{"formula": "Cl adatom on freestanding monolayer 2H-WS2 under 4% biaxial tensile strain", "xc": "r²SCAN+rVV10", "remark": "not checked against measurements", "binding energy of the free neutral atom to the sheet (positive if bound) [eV]": 0.84}
{"formula": "anatase TiO2", "sg": "I41/amd", "case": "Cr substitutional on Ti (CrTi), charge -1, spin 3/2, about D2d symmetry, nucleus: Ti with 6 O at 1.90 to 2.01 Å, 3.01 Å from the atom with the most spin, mean of 4 alike", "xc": "HSE", "remark": "not checked against measurements", "⁴⁷Ti quadrupolar coupling constant [MHz]": -6.57, "EFG asymmetry parameter η": 0.48}
{"formula": "SiH3CH3* → SiH2CH3* + H* step on PtSi(011) with Si termination, axes b < a < c, and 7.6 F per nm² preadsorbed", "case": "in-plane cell area 1.58 nm²", "xc": "rev-vdW-DF2", "remark": "not checked against measurements; the surface itself rearranges; the layer rearranges into a lower form than its reference; it may split as it lands; an adsorbed state may be short-lived; the layer has a lower arrangement that the search missed; may include a further rebuilding of the surface", "reaction energy at infinite separation of the adsorbed species [eV]": -0.06}
{"formula": "gaseous In(OAc)3", "case": "name: tris(acetato)indium", "xc": "G0W0@ωB97X-D3(BJ)//ωB97X-D3(BJ)", "remark": "not checked against measurements", "binding energy of the occupied level numbered 2 from the HOMO, degenerate sets counted once [eV]": 11.5, "binding energy of the occupied level numbered 3 from the HOMO, degenerate sets counted once [eV]": 11.8, "binding energy of the occupied level numbered 4 from the HOMO, degenerate sets counted once [eV]": 13.7, "binding energy of the occupied level numbered 5 from the HOMO, degenerate sets counted once [eV]": 14.0, "binding energy of the occupied level numbered 6 from the HOMO, degenerate sets counted once [eV]": 14.6, "binding energy of the occupied level numbered 7 from the HOMO, degenerate sets counted once [eV]": 14.7}